Calculated properties

According to PBE, a nanosheet of Cu$_{2}$PSbSe$_{6}$ (remark: doubtful) has a work function of 4.73 eV.